Crystal & Space group & Functional & Resistivity × MFP, worst axis [×10⁻¹⁶ Ω m²] \\
\hline
YNiRuSi2 & I-4m2 & r2SCAN meta-GGA & 17.0 \\
ordered BaIn$_{1.5}$Ga$_{0.5}$Al$_2$ & P$\bar{4}$m2 & r2SCAN meta-GGA & 77.4 \\
MgCu$_3$Al$_9$ & C2/m & r2SCAN meta-GGA & 15.1 \\
BaMg$_2$ZnGa & I4mm & r2SCAN meta-GGA & 19.1 \\